r2SCAN+rVV10 with HSE06 band edges predicts that a tetragonal Fe₂B(211)/orthorhombic BaB₂Se₆(001) stack (remark: this method failed a lab check: a barrier's change between two metals on one substrate) has a Schottky barrier Φ_n of 1.11 eV and a Schottky barrier Φ_p of 1.48 eV.
r2SCAN with HSE06 band edges gives the ZnSe(001)–NbIr₃ interface (remark: this method failed its lab check) a Schottky barrier Φ_n of 1.72 eV and a Schottky barrier Φ_p of 0.57 eV.
r2SCAN with HSE06 band edges predicts that the AlP(001)–ZrNi₂Ga interface (remark: this method failed its lab check) has a Schottky barrier Φ_n of 0.53 eV and a Schottky barrier Φ_p of 1.73 eV.
r2SCAN with HSE06 band edges predicts that the CdS(0001)–NbAl₃ interface (remark: this method failed its lab check) has a Schottky barrier Φ_n of -0.05 eV and a Schottky barrier Φ_p of 2.21 eV.
r2SCAN+rVV10 with HSE06 band edges gives an orthorhombic Cu₃Ge(100)/cubic K₂Se(111) stack (remark: this method failed a lab check: a barrier's change between two metals on one substrate) a Schottky barrier Φ_n of 1.90 eV and a Schottky barrier Φ_p of 1.06 eV.
r2SCAN+rVV10 with HSE06 band edges predicts that a cubic PrMg₂(110)/orthorhombic K₂Se₃(100) stack (remark: this method failed a lab check: a barrier's change between two metals on one substrate; 4f levels left out) has a Schottky barrier Φ_n of 0.99 eV and a Schottky barrier Φ_p of 0.50 eV.
r2SCAN with HSE06 band edges predicts that the N-terminated diamond(100)–LaB₆ interface (remark: this method failed its lab check) has a Schottky barrier Φ_n of 3.22 eV and a Schottky barrier Φ_p of 2.07 eV.
r2SCAN with HSE06 band edges gives PdGa5 on AlP(001) (remark: this method failed its lab check) a Schottky barrier Φ_n of 0.76 eV and a Schottky barrier Φ_p of 1.50 eV.
r2SCAN+rVV10 with HSE06 band edges gives a cubic ScAl₃(100)/cubic KF(100) stack (remark: this method failed a lab check: a barrier's change between two metals on one substrate) a Schottky barrier Φ_n of 0.19 eV and a Schottky barrier Φ_p of 8.21 eV.
r2SCAN with HSE06 band edges gives the AlGaAs₂(110)–Pb interface (remark: this method failed a lab check: a barrier's change between two contacts on one III–V crystal; this method failed a lab check: a barrier's change between two nitrides or other such compounds on Si or Ge) a Schottky barrier Φ_n of 1.16 eV and a Schottky barrier Φ_p of 0.57 eV.
r2SCAN+rVV10 with HSE06 band edges gives Nb(100)/1L-WSe₂ (remark: this method failed a lab check: a barrier's change between two contacts, against spectra) a Schottky barrier Φ_n of 0.589 eV and a Schottky barrier Φ_p of 1.16 eV.
r2SCAN with HSE06 band edges gives the Si(100)–Ru₂Si interface, with interfacial W (remark: this method failed its lab check) a Schottky barrier Φ_n of 0.72 eV and a Schottky barrier Φ_p of 0.40 eV.
r2SCAN+rVV10 with HSE06 band edges predicts that Pm-3m LaB6(111) on I-42d SiO2(101) (remark: this method failed a lab check: a barrier's change between two metals on one substrate) has a Schottky barrier Φ_n of 3.38 eV and a Schottky barrier Φ_p of 4.44 eV.
r2SCAN+rVV10 with HSE06 band edges gives Fe(110)/1L-SnS (remark: the sheet didn't stay whole; this method failed a lab check: a barrier's change between two contacts, against spectra) a Schottky barrier Φ_n of 1.134 eV and a Schottky barrier Φ_p of 1.004 eV.
r2SCAN with hybrid band edges gives amorphous Hf0.9Al0.1O1.95 on GaN (remark: a learned potential made the glass; this method failed a lab check: barrier for electrons) a conduction band offset (CBO, Hf₀.₉Al₀.₁O₁.₉₅ relative to GaN) of 1.866 eV.
r2SCAN+rVV10 with HSE06 band edges predicts that Cmcm NbB(010) on Pnma Sb2Se3(100) (remark: this method failed a lab check: a barrier's change between two metals on one substrate) has a Schottky barrier Φ_n of 0.65 eV and a Schottky barrier Φ_p of 0.70 eV.